Q: What does r2SCAN give for MgCa3Li8F16 (#129)?
A: The magnetic moment is 0.00 μ_B/atom.

Task: estimate the PBEsol result for La3Y2C (P63/mmc).
Answer: magnetic moment 0.00 μ_B/atom

Q: What does r2SCAN give for YScCo4Si4 (P4/mmm)?
A: The magnetic moment is 0.00 μ_B/atom.

Task: estimate the r2SCAN result for SnLu3C (#221).
Answer: magnetic moment 0.00 μ_B/atom